Computed values

## tungsten diselenide, W PKA, 2H stacking, CN = 6 (Se), 150-atom cell, 0 K, cell parameters from r2SCAN+rVV10, launched in the [-0.32 1 -0.68 -0.47] direction, 16° off the nearest bond, miss distance 0.7 Å from the Se atom 2.4 Å in front, one MD trajectory, 29.7 eV PKA
r2SCAN molecular dynamics results
displacement of the primary knock-on atom from its lattice site at 94.43 fs: 2.76 angstrom
displacement of the primary knock-on atom from its lattice site at 142.3 fs: 3.55 angstrom
displacement of the primary knock-on atom from its lattice site at 209.8 fs: 4.03 angstrom
displacement of the primary knock-on atom from its lattice site at 318.81 fs: 4.00 angstrom
displacement of the primary knock-on atom from its lattice site at 469.8 fs: 3.96 angstrom
displacement of the primary knock-on atom from its lattice site at 709.74 fs: 3.06 angstrom